DFT results

According to BEEF-vdW, alpha-Sn (Fd-3m) has an electronic DOS in a window of about ±0.4 eV centered on the Fermi energy of 0.086 states/eV per atom.
At the r2SCAN+rVV10 level, Ba2Pd6AlB (C2/m, No. 12) shows an electronic DOS in a window of about ±0.4 eV centered on the Fermi energy of 0.379 states/eV per atom.
According to TPSS, a neutral Hf vacancy in HfPt2Si2 (I4/mmm) (25-atom cell) has an electronic DOS in a window of about ±0.4 eV centered on the Fermi energy of 0.528 states/eV per atom.
At the BEEF-vdW level, an In_Ag center in BaLa3Ag4 (P4/mmm, No. 123) (1 in 16) shows an electronic DOS in a window of about ±0.4 eV centered on the Fermi energy of 1.073 states/eV per atom.
According to HISS, CV2 (P-3m1, No. 164) has an electronic DOS in a window of about ±0.4 eV centered on the Fermi energy of 0.303 states/eV per atom.
According to rev-vdW-DF2, SnHfNb2S8 (P2/m) has an electronic DOS in a window of about ±0.4 eV centered on the Fermi energy of 0.426 states/eV per atom.
According to r2SCAN+SOC, Sn substituting for Mg in SrMgAu2Ga2 (P-3m1) (1 in 9) has an electronic DOS in a window of about ±0.4 eV centered on the Fermi energy of 0.356 states/eV per atom.
At the DFT (PBEsol) level, CrWCo10 (Cm) (remark: doubtful: it relaxed to a cell whose proportions differ from the given one's by over 8%) shows an electronic DOS in a window of about ±0.4 eV centered on the Fermi energy of 1.199 states/eV per atom, a spin polarization around the Fermi energy of -13.54 %, a maximum atom-resolved spin moment of 1.433 Bohr magnetons and an E_mix (ref. CrCo5 and WCo5, both Amm2) of -2.532 meV atom⁻¹.
According to vdW-DF2, a neutral Cu_Rh center (site 1 of 3) in Rh3Ni3Cu2Al8 (P4/mmm, No. 123) (32-atom cell) has an electronic DOS in a window of about ±0.4 eV centered on the Fermi energy of 0.346 states/eV per atom.
According to DFT (PBEsol), a neutral Ag_Cr center in Ag2CrO2 (P-3m1, No. 164) (35-atom cell) has an electronic DOS in a window of about ±0.4 eV centered on the Fermi energy of 0.356 states/eV per atom, a spin polarization around the Fermi energy of 81.32 %, a total spin magnetic moment of the cell of 13.8 Bohr magnetons and a maximum atom-resolved spin moment of 2.020 Bohr magnetons.
According to HSE06 hybrid DFT, a neutral V_Sn center (4-fold site) in La2Ir4Sn3Sb (P-4m2, No. 115) (30-atom cell) has an electronic DOS in a window of about ±0.4 eV centered on the Fermi energy of 0.402 states/eV per atom.
At the r2SCAN+rVV10 level, Mn2TiSe4 (P1, No. 1) shows an electronic DOS in a window of about ±0.4 eV centered on the Fermi energy of 0.355 states/eV per atom, a spin polarization around the Fermi energy of 70.81 % and a maximum atom-resolved spin moment of 4.429 Bohr magnetons.
At the r2SCAN meta-GGA level, a neutral In_Pd center in HfPdIn2 (P4/mmm, No. 123) (32-atom cell) shows an electronic DOS in a window of about ±0.4 eV centered on the Fermi energy of 0.361 states/eV per atom.
According to r2SCAN meta-GGA, a Rh_Ir center (4-fold site) in BaIr2Sn2 (Cmme, No. 67) (1 in 12) has an electronic DOS in a window of about ±0.4 eV centered on the Fermi energy of 0.579 states/eV per atom.
At the HSEsol level, Ba substituting for La in Ca2LaAl9 (R-3m) (1 in 4) shows an electronic DOS in a window of about ±0.4 eV centered on the Fermi energy of 0.371 states/eV per atom.
At the HSE03 level, a neutral Ag_Pd center in Pd2AgSe4 (Fd-3m, No. 227) (56-atom cell) shows an electronic DOS in a window of about ±0.4 eV centered on the Fermi energy of 0.418 states/eV per atom.